Computed values

a parallel bilayer of MoSe2 on WSe2 midway between AbA BcB and AbA CaC stacking, sites lettered from the bottom, anions in capitals, strained to a common lattice, doped by two symmetric gates, carriers at 300 K, atoms held fixed by LDA (remark: not checked against measurements) => F_elec w.r.t. AbA BcB stacking at a 2D hole density of 3×10¹³ cm⁻² 22.12 meV per unit cell, F_elec w.r.t. AbA BcB stacking at a 2D hole density of 1×10¹³ cm⁻² 21.04 meV per unit cell, F_elec w.r.t. AbA BcB stacking at a 2D hole density of 0.3×10¹³ cm⁻² 20.56 meV per unit cell, electronic free energy relative to AbA BcB stacking with no carriers 20.34 meV per unit cell, F_el − F_el(AbA BcB) at 0.3×10¹³ electrons per cm² 20.29 meV per unit cell, F_el − F_el(AbA BcB) at 1×10¹³ electrons per cm² 20.17 meV per unit cell
amorphous HfO₂ surface with an OH density of 6.7 nm⁻², tricarbonyl(trimethylenemethane)ruthenium adsorbed on a full inhibitor layer of trimethoxy(propyl)silane (bound by Si(nPr)(OMe)3 + H* → SiC5H13O2* + CH4O; 2.5 per nm²), less one molecule per cell,, 1.19 nm² periodic slab model by r2SCAN+rVV10 (remark: not checked against measurements; one patch of a glass that a learned potential made) => molecular adsorption energy, E(surface + molecule) − E(surface) − E(molecule) -0.70 eV
fluorinated (-111) facet of m-ZrO₂ carrying 18.0 F per square nanometre, reaction ZrI* + 3 F* → Zr vacancy + ZrF3I(g) at a top Zr atom (originally bonded to already come out onto the surface, 6.4 Å from its site, and has 6 F), rebuilt surface geometry, in-plane cell area 1.33 nm² by RPBE//r2SCAN+rVV10 (remark: not checked against measurements; the surface has many rebuilt forms, and lower ones may exist; the surface is metastable, as it has a lower form) => ΔE_des of the etch product 0.76 eV
amorphous In-Ga-Zn-O (In:Ga:Zn = 5:1:6), O atom (bonded to 3 In and 1 Zn; 2.58 Å from the defect) at an O vacancy holding two H (charge +2; as one H on metal and a hydroxyl; the missing O was bonded to 1 In, 1 Ga and 1 Zn; nearest metals Zn at 1.7 Å, Ga at 2.0 Å, In at 2.8 Å, Zn at 3.3 Å and Zn at 3.3 Å) by HSE06 on r2SCAN geometries (remark: such values missed their lab check; a learned potential made the glass; the sign means little, as η is near 1) => NQCC C_Q for ¹⁷O 1.18 MHz